First-principles data

CoGaNbRu (space group F-43m), on the lattice of NbRuCoAl by MS-PBEl => net magnetic moment μ 0.2 μB/atom
HfSe6VZr (space group P312) by OFR2 => net magnetic moment μ 0.1 μB/atom
Co2NiSn (space group P4/mmm) by r2SCAN (remark: doubtful: it relaxed to a cell whose proportions differ from the given one's by over 8%) => net magnetic moment μ 0.8 μB/atom
Fe3Mn13 (space group Amm2), +2.4% biaxial strain in the (100) plane, other dimensions held by r2SCAN => net magnetic moment μ 3.5 μB/atom
Co3W (space group Pm-3n) by LDA => net magnetic moment μ 0.6 μB/atom
Cr4HfZn3 (space group P4/mmm) by r2SCAN (remark: not the ground state) => net magnetic moment μ 1.6 μB/atom
Fe2K6O5 (space group Cm), +1.6% uniaxial strain along [001], other dimensions held by HSE06 => net magnetic moment μ 0.0 μB/atom
Ag3CrH6 (space group C2/m) by HSEsol => net magnetic moment μ 0.3 μB/atom
AlCr2O6Sc (space group R3), -0.8% uniaxial strain along [0001] by LDA+U => net magnetic moment μ 0.6 μB/atom
Mn2Ni3Pt3 (space group P1) by MS-PBEl (remark: doubtful) => net magnetic moment μ 0.0 μB/atom
AlFe6Sn (space group P4/mmm) by WC => net magnetic moment μ 1.5 μB/atom
CoI2, isolated sheet, on the lattice of CdI2 by PBEsol => net magnetic moment μ 1.0 μB/atom
CeCu2Pb2 (space group I4/mmm) by r2SCAN => net magnetic moment μ 0.2 μB/atom
GdNaSe2 (space group R-3m) by PBEsol+SOC => net magnetic moment μ 1.7 μB/atom
CrP8V (space group C2), on the lattice of TiCrP8 by r2SCAN (remark: doubtful) => net magnetic moment μ 0.1 μB/atom
Ag2NiPd9 (space group P4/mmm) by WC (remark: doubtful: the k-mesh, or the interpolation on it, may be too coarse) => net magnetic moment μ 0.1 μB/atom
ZrCrIr6 (space group P4/mmm), on the lattice of VCrIr6 by r2SCAN => net magnetic moment μ 0.1 μB/atom
cubic perovskite BaNiO3, on the lattice of SrNiO3 by AM05+U (remark: doubtful) => net magnetic moment μ 0.0 μB/atom
DyGa3InTi2 (space group Fmm2), +3.6% shear strain between [001] and [010] by PBEsol (remark: doubtful: the cells may be in different spin or electronic states, so their differences needn't come from the stated change) => net magnetic moment μ 0.7 μB/atom
NiRu (space group Pm-3m), on the lattice of NiCu by r2SCAN => net magnetic moment μ 0.0 μB/atom
BaGd2NiO5 (space group Immm) by HSE06 => net magnetic moment μ 1.8 μB/atom
Ag2Co2Ir3 (space group Cm), +1.6% biaxial strain in the (001) plane, other dimensions held by HISS => net magnetic moment μ 0.9 μB/atom
Mo6MnFeAl4C4 (space group Cm) by HISS => net magnetic moment μ 0.3 μB/atom
Ca3Fe2O9Ru (space group P4/mmm) by HSE06 (remark: doubtful: the cells may be in different spin or electronic states, so their differences needn't come from the stated change) => net magnetic moment μ 0.6 μB/atom